Calculated properties

## surface reaction cyclo[C(CH2CH3)CH2CH2CH2CH2](ads) → cyclo[C(CH2CH3)CH2CH2CH2CH](ads) + H(ads) on Mo(110)
harmonic transition-state theory on rev-vdW-DF2 results
remark: this method missed its lab check on barriers
lg(k_fwd/s⁻¹) at 200 °C: 12.4
lg(k_fwd/s⁻¹) at 300 °C: 12.5
lg(k_fwd/s⁻¹) at 400 °C: 12.6
log10 kb (s⁻¹ per site, unit coverages) at 300 °C: 4.4

## elementary step SiCl(CH3)2* + * → SiClCH3* + CH3* on Ru(0001)
harmonic transition-state theory on optB88-vdW//rev-vdW-DF2 results
remark: the same calculation in rev-vdW-DF2 missed its lab check on barriers
lg(k_fwd/s⁻¹) at 200 °C: 8.4
lg(k_fwd/s⁻¹) at 300 °C: 9.0
lg(k_fwd/s⁻¹) at 400 °C: 9.5
log10 kb (s⁻¹ per site, unit coverages) at 300 °C: 6.2